Simulation summary

Crystal; Space group; Theory; net magnetization [μB per atom]
CoNi₂Pt; No. 10; LDA; 0.8